## CdMg3KP3 (No. 25)
DFT-r2SCAN results
remark: doubtful
harmonic mean of the directional hole effective masses: 0.641 m₀

## selenium disulfide (No. 1), Se-site Te (Te(Se)) (site 1 of 2), substituted fraction x = 1/12
HSE06+D3(BJ) results
remark: doubtful: it includes the strain energy of another functional's geometry
substitutional energy: 0.02 eV

## Mo2VTiN4 (No. 187), N-site S (S(N)) (next to 3 Mo and 3 V), substituted fraction x = 1/16
DFT-r2SCAN results
DOS within ~0.4 eV of E_F: 0.394 states/eV per atom

## Cd3CaO2S2 (No. 25)
DFT-r2SCAN results
heat of formation: -1.42 eV/atom

## GaAl5P5As (Pm), neutral Li interstitial, 24-atom cell
BLYP+D3(BJ) results
calculated max. energy gap near E_F: 1.600 eV
calculated energy of the lowest unoccupied state relative to the highest occupied state: 0.000 eV

## ordered Mg0.5Hg0.5S (No. 8)
DFT-PBEsol results
cell volume per atom: 23.8 Å^3/atom

## PtSSe (No. 164), neutral missing Pt atom (v(Pt)), 24-site supercell, all Δμ = 0 relative to the elemental phases
PET-OMat-S (machine-learned potential) results
remark: doubtful: it includes the strain energy of another functional's geometry
defect formation enthalpy ΔH_f: 3.22 eV

## WNb2Si2 (No. 127)
DFT-r2SCAN results
compression modulus: 226 GPa

## alpha-cristobalite silica(001) slab, film thickness 8.8 Å
DFT-PBEsol results
surface formation energy: 2.05 J/m2
lab value: SiO2 (phase not stated): mean surface energy 0.307 J/m² (silica)

## Bi2CoLa4(100) slab (No. 139), film thickness 5.0 Å
DFT-r2SCAN results
mean distance to the closest neighbouring atom: 2.860 angstrom
z_max − z_min of the slab's atomic positions: 2.869 angstrom
shortest interatomic distance: 2.518 angstrom

## Bi4SnCa2 (No. 139), neutral missing Ca atom (v(Ca)), 28-site supercell
DFT-HSE06 results
DOS within ~0.4 eV of E_F: 0.425 states/eV per atom

## CdCu2SiS4 (No. 31), Si-site Pt (Pt(Si)), substituted fraction x = 1/4
optPBE-vdW results
remark: doubtful: it includes the strain energy of another functional's geometry
substitutional energy: 2.74 eV